Computed values

HSE06 hybrid DFT gives tetragonal Br1 K2 N3 (space group P4/mbm) a density of 2.493 g/cm³, a mean distance to the nearest neighbour of 2.161 Å, a lattice constant a of 5.948 Å, a lattice constant c of 7.536 Å and a mean distance from the K site to its 4 nearest neighbours of 2.957 Å.

DFT (PBEsol) predicts that MgZn3SeTe2S (space group Pm) (remark: doubtful: the gap is so narrow that the bands may be inverted) has a hole mass (harmonic mean over directions) of 0.219 m_e.

B3LYP predicts that CdTiSeO6 (space group P312) has a calculated smallest direct gap of 3.788 eV, a shear modulus (Hill average) of 49.45 GPa, a Young's modulus (Hill average) of 131.2 GPa, an elastic constant C11 of 276.4 GPa, an elastic constant C12 of 143.0 GPa and an elastic constant C13 of 62.32 GPa.

DFT (PBEsol) predicts that orthorhombic Ag2 Ca1 Sr1 (space group Amm2) (remark: without LO-TO splitting) has a highest zone-center phonon frequency of 154 cm-1.